Simulation summary

otherwise hydrogen-covered silicon (110) face, band of the bend of SiH bonded to Ge and two Si (2 modes per cell) at the reacting site after the step SiH2Cl2(g) → SiH2Cl* + Cl* (at two bonded surface atoms (bare Si and bare Ge)), simulation cell of 1.3 nm²
functional: r2SCAN+rVV10
remark: not checked against measurements; the product may have lower forms
I_IR per cell (E ⊥ surface): 1.9 km/mol

MgF2(110), reaction Mg* + 2 F* + 2 HI(g) → Mg vacancy + MgI2(g) + 2 HF(g) at a top Mg atom (originally bonded to 5 F), cell area 1.58 nm²
functional: ωB97M-V//r2SCAN+rVV10
remark: r2SCAN+rVV10 missed its lab check on which materials etch
energy change of the overall reaction per etched atom: 5.40 eV

dissociation of adsorbed HCOOH into adsorbed HCOO and H on CO-precovered Ir(111) (3.9 CO per nm²), A = 1.03 nm²
functional: r2SCAN+rVV10//rev-vdW-DF2
remark: the same calculation in rev-vdW-DF2 missed its lab check on clean surfaces' barriers
activation energy from the adsorbed reactant: 0.49 eV
reverse barrier height, E_b,rev, from products at infinite separation on the surface: 1.08 eV
transition-state energy relative to that on the clean surface, both referenced to the gas phase: 0.11 eV

a single Mn adatom on Mo(110), with half a layer of O in threefold hollows (2×1), including any reaction with the surface
functional: r2SCAN+rVV10
remark: this method missed its lab check; it reacts with the surface, and a lower structure may well be missing
energy gain on adsorption of an isolated atom, E(slab) + E(free atom) − E(adatom/slab): 2.74 eV